1. monoclinic ordered As<sub>2</sub>S<sub>1.5</sub>Te<sub>1.5</sub> [Cm, monoclinic], 2D sheet, 2L: r2SCAN+D3(BJ) (remark: doubtful: the gap is so narrow that the bands may be inverted) average electron effective mass 0.18 m₀